## Cs2O (dicesium oxide) [Pn-3m]
DFT (PBE) results
mass density: 3.41 g/cm³
decomposition energy (negative if stable): 248 meV per atom
cohesive energy: 2.25 eV per atom
DOS at EF: 0.30 per eV per atom
expt.: Cs2O (R-3m): cohesive energy 2.5 eV per atom; Cs2O (hexagonal, R-3m): density 4.65 g/cm³ (298 K)

## LiH2(BH4) [I41md]
HSE06 hybrid DFT results
mean atomic volume: 8.5 Å³ per atom

## K3NaPt2C4 [P63mc]
r2SCAN meta-GGA results
mass density: 4.28 g/cm³
decomposition energy (negative if stable): 54 meV per atom
cohesive energy: 4.66 eV per atom

## LiScZrO4 [Pmn21]
r2SCAN meta-GGA results
mean atomic volume: 11.9 Å³ per atom